Computed values

Crystal; System; Method; Remark; Result
unmodified tantalum (110); ordered monolayer of the phosphonic acid C11H25O4P (R-PO(OH)2 → RPO3H* + ½ H2, R = 11-hydroxyundecyl), Γ = 5.21 molecules nm⁻², 2/cell; optB88-vdW on rev-vdW-DF2 geometries; not checked against measurements; average reaction energy per adsorbate (uncoated surface and gas as reference, negative = favourable) -4.33 eV
bare rutile SnO2(110); ordered monolayer of the sulfonic acid C6H6O3S (R-SO3H → RSO3* + H*, R = phenyl, H* on a surface anion), 2.33 molecules per nm², 1 per cell; optB88-vdW on rev-vdW-DF2 geometries; "not checked against measurements; sensitive to the slab's thickness"; average reaction energy per adsorbate (uncoated surface and gas as reference, negative = favourable) -3.44 eV
bare β-Ga2O3(010); ordered monolayer of the sulfonic acid C8H18O3S (R-SO3H → RSO3* + H*, R = octyl, H* on a surface anion), 1.46 molecules per nm², 1 per cell; rev-vdW-DF2; "not checked against measurements; the uncoated surface has a lower, rebuilt form"; "average reaction energy per adsorbate (uncoated surface and gas as reference, negative = favourable) -4.12 eV; areal reaction energy ΔE/A (uncoated surface and gas as reference, ΔE < 0 favorable) -6.0 eV/nm²"
unfunctionalized TiC(100); ordered monolayer of the carboxylic acid C7H6O2 (R-COOH → RCOO* + ½ H2, R = phenyl), Γ = 3.57 molecules nm⁻², 1/cell; rev-vdW-DF2; not checked against measurements; "average reaction energy per adsorbate (uncoated surface and gas as reference, negative = favourable) -1.30 eV; areal reaction energy ΔE/A (uncoated surface and gas as reference, ΔE < 0 favorable) -4.7 eV/nm²; WF of the uncoated surface 4.68 eV"
unmodified platinum (111); ordered monolayer of the carboxylic acid C7HF5O2 (R-COOH → RCOO* + ½ H2, R = pentafluorophenyl), Γ = 4.28 molecules nm⁻², 2/cell; BEEF-vdW on rev-vdW-DF2 geometries; not checked against measurements; "average reaction energy per adsorbate (uncoated surface and gas as reference, negative = favourable) -0.40 eV; WF of the uncoated surface 5.92 eV"
unmodified nickel (111); ordered monolayer of the phosphonic acid C11H25O4P (R-PO(OH)2 → RPO3H* + ½ H2, R = 11-hydroxyundecyl), Γ = 4.81 molecules nm⁻², 1/cell; optB88-vdW on rev-vdW-DF2 geometries; not checked against measurements; average reaction energy per adsorbate (uncoated surface and gas as reference, negative = favourable) -2.93 eV
bare β-Mo2N-type tetragonal W2N(001); ordered monolayer of the thiol C4H10S (R-SH → RS* + ½ H2, R = butyl), Γ = 5.46 molecules nm⁻², 1/cell; optB88-vdW on rev-vdW-DF2 geometries; "not checked against measurements; the uncoated surface has a lower, rebuilt form"; average reaction energy per adsorbate (uncoated surface and gas as reference, negative = favourable) -2.64 eV
unmodified aluminum (111); ordered monolayer of the phosphonic acid C11H26NO3P (R-PO(OH)2 → RPO3H* + ½ H2, R = 11-aminoundecyl), Γ = 4.15 molecules nm⁻², 2/cell; r²SCAN+rVV10 on rev-vdW-DF2 geometries; "not checked against measurements; a thicker slab binds a little more weakly"; average reaction energy per adsorbate (uncoated surface and gas as reference, negative = favourable) -3.45 eV
hydroxylated monoclinic ZrO2(-111), with 4.5 bridging OH per nm²; ordered monolayer of the aminosilane C12H29NSi (O-H* + R-SiMe2(NMe2) → O-SiMe2R* + HNMe2, R = octyl), 2.25 molecules per nm², 1 per cell; r²SCAN+rVV10 on rev-vdW-DF2 geometries; "not checked against measurements; includes a rearrangement of the surface"; average reaction energy per adsorbate (uncoated surface and gas as reference, negative = favourable) -1.51 eV
hydroxylated m-HfO2(-111) (terminal OH: 2.3 per nm², bridging OH: 2.3 per nm²); ordered monolayer of the silanetriol C12H28O3Si (O-H* + R-Si(OH)3 → O-Si(OH)2R* + H2O, R = dodecyl), Γ = 4.58 molecules nm⁻², 2/cell; BEEF-vdW on rev-vdW-DF2 geometries; "not checked against measurements; the silanes aren't cross-linked"; average reaction energy per adsorbate (uncoated surface and gas as reference, negative = favourable) -1.02 eV
bare TiO2(110) in the rutile structure; ordered monolayer of the thiol C2H6S (R-SH → RS* + H*, R = ethyl, H* on a surface anion), Γ = 5.23 molecules nm⁻², 2/cell; rev-vdW-DF2; "not checked against measurements; sensitive to the slab's thickness; not every molecule is bonded to the surface; protons moved, so the layer isn't quite the equation's product"; "average reaction energy per adsorbate (uncoated surface and gas as reference, negative = favourable) -0.76 eV; areal reaction energy ΔE/A (uncoated surface and gas as reference, ΔE < 0 favorable) -3.9 eV/nm²"
unfunctionalized NiAl(110); ordered monolayer of the phosphonic acid C7H9O3P (R-PO(OH)2 → RPO3H* + ½ H2, R = benzyl), Γ = 4.33 molecules nm⁻², 2/cell; optB88-vdW on rev-vdW-DF2 geometries; not checked against measurements; average reaction energy per adsorbate (uncoated surface and gas as reference, negative = favourable) -2.98 eV
bare Ag(111); ordered monolayer of the amine C12H27N (R-NH2 → RNH2*, R = dodecyl), 5.56 molecules per nm², 2 per cell; r²SCAN+rVV10 on rev-vdW-DF2 geometries; "not checked against measurements; not every molecule is bonded to the surface"; average reaction energy per adsorbate (uncoated surface and gas as reference, negative = favourable) -1.58 eV
unfunctionalized GaN(10-10); ordered monolayer of the thiol C4H10S (R-SH → RS* + H*, R = butyl, H* on a surface anion), Γ = 4.06 molecules nm⁻², 2/cell; r²SCAN+rVV10 on rev-vdW-DF2 geometries; not checked against measurements; average reaction energy per adsorbate (uncoated surface and gas as reference, negative = favourable) -3.16 eV
hydroxylated wurtzite ZnO(0001), with 5.6 bridging OH per nm²; ordered monolayer of the aminosilane C22H49NSi (O-H* + R-SiMe2(NMe2) → O-SiMe2R* + HNMe2, R = octadecyl), 2.22 molecules per nm², 2 per cell; r²SCAN+rVV10 on rev-vdW-DF2 geometries; "not checked against measurements; the polar slab has an unscreened field"; average reaction energy per adsorbate (uncoated surface and gas as reference, negative = favourable) -2.20 eV
unmodified copper (110); ordered monolayer of the phosphonic acid C12H27O3P (R-PO(OH)2 → RPO3H* + ½ H2, R = dodecyl), Γ = 4.46 molecules nm⁻², 2/cell; optB88-vdW on rev-vdW-DF2 geometries; "not checked against measurements; a thicker slab binds a little more weakly"; average reaction energy per adsorbate (uncoated surface and gas as reference, negative = favourable) -3.45 eV
bare tetragonal SrTiO3(001), SrO-ended; ordered monolayer of the phosphonic acid C12H27O3P (R-PO(OH)2 → RPO3H* + H*, R = dodecyl, H* on a surface anion), Γ = 3.3 molecules nm⁻², 1/cell; optB88-vdW on rev-vdW-DF2 geometries; "not checked against measurements; protons moved, so the layer isn't quite the equation's product; includes a rearrangement of the surface"; average reaction energy per adsorbate (uncoated surface and gas as reference, negative = favourable) -4.64 eV
unfunctionalized RuAl(110); ordered monolayer of the alkyne C12H5F17 (R-C≡CH → RCC* + ½ H2, R = 1H,1H,2H,2H-perfluorodecyl), Γ = 3.19 molecules nm⁻², 2/cell; BEEF-vdW on rev-vdW-DF2 geometries; "not checked against measurements; r2SCAN+rVV10's magnetism here may be an artefact"; "average reaction energy per adsorbate (uncoated surface and gas as reference, negative = favourable) -2.56 eV; WF of the uncoated surface 4.91 eV"
bare CoSi2(111), ending in a Si-Co-Si trilayer; ordered monolayer of the thiol C18H38S (R-SH → RS* + ½ H2, R = octadecyl), Γ = 3.28 molecules nm⁻², 2/cell; rev-vdW-DF2; not checked against measurements; "average reaction energy per adsorbate (uncoated surface and gas as reference, negative = favourable) -2.92 eV; areal reaction energy ΔE/A (uncoated surface and gas as reference, ΔE < 0 favorable) -9.6 eV/nm²; WF of the uncoated surface 5.32 eV"
bare WC(0001), ending in W; ordered monolayer of the carboxylic acid C19H38O2 (R-COOH → RCOO* + ½ H2, R = octadecyl), 4.55 molecules per nm², 1 per cell; BEEF-vdW on rev-vdW-DF2 geometries; "not checked against measurements; a carboxylate has bent over, and binds through its carbon too"; average reaction energy per adsorbate (uncoated surface and gas as reference, negative = favourable) -2.46 eV
alpha-phase Al2O3 with a clean exposed (1-102) plane; ordered monolayer of the carboxylic acid C19H38O2 (R-COOH → RCOO* + H*, R = octadecyl, H* on a surface anion), Γ = 4.11 molecules nm⁻², 1/cell; r²SCAN+rVV10 on rev-vdW-DF2 geometries; not checked against measurements; average reaction energy per adsorbate (uncoated surface and gas as reference, negative = favourable) -4.78 eV
unmodified niobium (110); ordered monolayer of the thiol C8H18S (R-SH → RS* + ½ H2, R = octyl), Γ = 4.34 molecules nm⁻², 1/cell; r²SCAN+rVV10 on rev-vdW-DF2 geometries; not checked against measurements; "average reaction energy per adsorbate (uncoated surface and gas as reference, negative = favourable) -3.59 eV; WF of the uncoated surface 4.68 eV"
unfunctionalized TiN(100); ordered monolayer of the sulfonic acid C6H6O3S (R-SO3H → RSO3* + ½ H2, R = phenyl), Γ = 4.48 molecules nm⁻², 2/cell; BEEF-vdW on rev-vdW-DF2 geometries; not checked against measurements; "average reaction energy per adsorbate (uncoated surface and gas as reference, negative = favourable) -2.17 eV; WF of the uncoated surface 3.14 eV"
β-Si3N4(0001) surface with 6.0 OH/nm² and 6.0 NH/nm²; ordered monolayer of the aminosilane C10H16F9NSi (O-H* + R-SiMe2(NMe2) → O-SiMe2R* + HNMe2, R = 1H,1H,2H,2H-perfluorohexyl), Γ = 2 molecules nm⁻², 1/cell; BEEF-vdW on rev-vdW-DF2 geometries; "not checked against measurements; the uncoated surface has a lower, rebuilt form"; average reaction energy per adsorbate (uncoated surface and gas as reference, negative = favourable) -1.29 eV